Calculations on TlBr3Cl (P1) with r2SCAN+rVV10 yield a V/N of 34 A^3/atom.
With r²SCAN, we obtain for Fe3Co(101) surface (I4/mmm) (terminated by half a plane of Fe over Fe, Fe and Co) a perpendicular relaxation of the outermost iron atoms away from the slab's central plane of -0.17 angstrom.
Calculations on hydrogen at an interstitial site in Er2MgSe4 (Fd-3m) with HSE06 (remark: 4f levels left out) yield a transition level ε(+/−) measured from the VBM of 1.44 eV and a transition level ε(+/−) measured down from the CBM of 0.74 eV.
Calculations on Bi2(SO4)3(100) surface (C2/c) (terminated by O over O) with r²SCAN yield a perpendicular relaxation of the outermost oxygen atoms away from the slab's central plane of -0.61 angstrom.
With r²SCAN, we obtain for Ca3VN3(001) surface (Cmcm) (terminated by Ca3VN3 over Ca3VN3, from the bulk band edges) an EA of 2.3 eV.
Calculations on a nitrogen dopant on an oxygen site in scheelite CaWO4 with r2SCAN with HSE06 band edges yield a full width at half maximum of the emission band at room temperature for electron capture at charge 0 of 0.66 eV.
With r2SCAN+rVV10 with HSE06 band edges, we obtain for a carbon dopant on an oxygen site in Sn2(SO4)3 (P-1) (atomic position 2i: 0.31, 0.77, 0.03) (remark: further charges may be stable) a number of unpaired electrons per defect of charge 0 of 0.00, a number of unpaired electrons per defect of charge -1 of 1 and a number of unpaired electrons per defect of charge -2 of 0.00.
With r2SCAN with HSE06 band edges, we obtain for a holmium dopant on a cadmium site in AgCuCdSiS4 (I-4) (in the growth limit that most favours this defect) a formation energy for E_F in the middle of the band gap of 1.17 eV.
With r2SCAN+rVV10, we obtain for BaSrNiGe (R3m) an energy cost of exfoliation per unit area (ΔE_exf) of 38.4 meV Å⁻², an exfoliation energy of 150 meV per atom, a vacuum potential jump across the isolated layer of 0.06 eV, a single-layer thickness (outermost atoms, center to center) of 3.93 angstrom and a layer strain upon isolation from the bulk of 1.9 %.
Calculations on La5Ir2O12(11-2) surface (C2/m) (terminated by O over IrO4) with r²SCAN yield a direction-averaged surface stress (tensile positive) of 1.0 N/m.
Calculations on K3MnCrO8(11-20) surface (R3m) (terminated by 2 O over K3MnCrO4, from the bulk band edges) with HSE06 yield an IP of 7.5 eV.
With r²SCAN, we obtain for Mo3CoB3(100) surface (Cmcm) (terminated by Mo3CoB3 over Mo3CoB3) a perpendicular relaxation of the outermost cobalt atoms away from the slab's central plane of -0.07 angstrom, a perpendicular relaxation of the outermost molybdenum atoms away from the slab's central plane of -0.11 angstrom and a perpendicular relaxation of the outermost boron atoms away from the slab's central plane of -0.10 angstrom.